First-principles data

We ran harmonic transition-state theory on r2SCAN+rVV10//rev-vdW-DF2 on RuCl2(CO)3* + B* → RuCl(CO)3* + BCl* over Ru(0001) at an B precoverage of 23.9 per nm² (in-plane cell area 1.59 nm²) (remark: the same calculation in rev-vdW-DF2 missed its lab check on clean surfaces' barriers; an adsorbed state may be short-lived; the barrier may be too high, as the path starts above the reactants' lowest state; the surface itself rearranges; the layer rearranges into a higher form than its reference, and a lower one may exist; the search may have missed a lower arrangement of the layer; may be too fast, as any rise to the separated fragments isn't counted) and found that its base-10 logarithm of the per-site forward rate constant in s⁻¹ at 200 °C and unit coverages is -9.4, its base-10 logarithm of the per-site forward rate constant in s⁻¹ at 300 °C and unit coverages is -5.5 and its base-10 logarithm of the per-site forward rate constant in s⁻¹ at 400 °C and unit coverages is -2.7.

We ran r2SCAN+rVV10 on polar orthorhombic (Pca21) ZrO2 with Ga on 12.5% of the cation sites and compensating vacancies on 3.12% of the O sites ((001) film at 0% biaxial strain, one quasi-random Zr28Ga4O62 cell, uniform polarization reversal through the tetragonal structure) (remark: not checked against measurements; the polar phase is strongly distorted; the tetragonal structure is distorted; the reversed state isn't stable) and found that its energy barrier to the tetragonal phase is 1.1 meV per formula unit.